Calculated properties

Q: What does HSE06 hybrid DFT give for K4Co7O16 (P21) (remark: doubtful: the cell isn't fully relaxed)?
A: The calculated E_gap is 1.44 eV.

Task: estimate the HISS result for WCo₄Al₅ (P4/mmm).
Answer: calculated E_gap 0.00 eV

Task: estimate the LAK result for TaMoN₂ (Pmm2) (Pmm2 ordering, 33% unlike pairs).
Answer: calculated E_gap 0.00 eV

Task: estimate the r2SCAN meta-GGA result for Ba₂CuAs₂ (Cmc2₁).
Answer: calculated E_gap 0.00 eV

Task: estimate the SCAN+rVV10 result for AuHgF5 (C2/m).
Answer: calculated E_gap 0.00 eV

Task: estimate the PBEsol+DMFT result for Co6Sn5Al (Cmmm) (on the lattice of Co6Ga5Al).
Answer: calculated E_gap 0.00 eV

Task: estimate the DFT-LDA result for GeTiO₃ (P4mm) (at a pressure of 16 GPa).
Answer: calculated E_gap 1.38 eV

Q: What does HSE06 hybrid DFT give for Pb2ZrSnO6 (Pmm2) (+2% biaxial strain in the (001) plane)?
A: The calculated E_gap is 3.86 eV.

Task: estimate the SCAN0 result for ZnAl2Se2S2 (P-4).
Answer: calculated E_gap 4.55 eV

Q: What does DFT (PBEsol) give for Ta₈Ni₃Pt (I4₁22)?
A: The calculated E_gap is 0.00 eV.

Task: estimate the r2SCAN meta-GGA result for RuAlCo (Pmm2) (remark: not the ground state).
Answer: calculated E_gap 0.00 eV

Q: What does rev-vdW-DF2 give for Sc₂PAs (R-3m)?
A: The calculated E_gap is 0.00 eV.

Task: estimate the DFT-LDA result for rocksaline MgWN₂.
Answer: calculated E_gap 1.03 eV

Task: estimate the AM05 result for Lu3PdNi2 (P4/mmm).
Answer: calculated E_gap 0.00 eV

Task: estimate the HSE06 hybrid DFT result for Sn2H2Cl4 (P21/c) (at 1.5 GPa).
Answer: calculated E_gap 4.26 eV

Q: What does LDA+U give for C₄H₁₂Br₄FeP (F-43m)?
A: The calculated E_gap is 1.86 eV.

Task: estimate the revM06 result for Cs₂TlAlCl₆ (Fm-3m).
Answer: calculated E_gap 6.36 eV

Task: estimate the DFT (PBEsol) result for PdZnO2 (R-3m) (+5.4% shear strain between [1-100] and [0001]).
Answer: calculated E_gap 0.00 eV

Task: estimate the HSE06 hybrid DFT result for LiTaIrAl (F-43m).
Answer: calculated E_gap 1.07 eV

Q: What does OFR2 give for CdAu5Zn2 (I4/mmm)?
A: The calculated E_gap is 0.00 eV.

Task: estimate the PBE0 result for HgPbSe2 (P-4m2) (on the lattice of HgPbS2).
Answer: calculated E_gap 1.28 eV

Task: estimate the TASK result for NbW₂MoS₈ (Pmm2) (applied [001]–[100] shear of +1.2%).
Answer: calculated E_gap 0.00 eV

Task: estimate the HSE06+D3(BJ) result for Sb₄S₂Se₃Te (Pm) (at the lattice parameters of In₄S₂Se₃Te).
Answer: calculated E_gap 0.38 eV

Q: What does HSE06 hybrid DFT give for Cs₂PbTe₂ (Ibam) ((001) in-plane biaxial strain of -1.2%)?
A: The calculated E_gap is 2.12 eV.

Q: What does HSE06 hybrid DFT give for MgNi2Ga (P4/mmm)?
A: The calculated E_gap is 0.00 eV.

Q: What does DFT (PBEsol) give for Mg2TiAl (P4/mmm)?
A: The calculated E_gap is 0.00 eV.

Q: What does HISS+SOC give for TaNbW₂Co₈ (P3m1) (-4.5% [1-100] uniaxial strain)?
A: The calculated E_gap is 0.00 eV.

Task: estimate the DFT (PBEsol) result for Hg₃STe₂ (P3m1).
Answer: calculated E_gap 0.00 eV

Q: What does GW (G0W0@r²SCAN) give for ZnAl₂O₄ spinel (Fd-3m)?
A: The calculated E_gap is 6.89 eV.

Task: estimate the TM result for PtFe₁₅ (Pm-3m).
Answer: calculated E_gap 0.00 eV

Q: What does HSE06+D3 give for dimorphite (As₄S₃) (Pnma) (ε_biax = +1% in the (001) plane, all other strains zero)?
A: The calculated E_gap is 3.01 eV.

Q: What does TM give for MnPd₃Co₃Pt (P4mm) (at the lattice parameters of MnFe₃Co₃Pt)?
A: The calculated E_gap is 0.00 eV.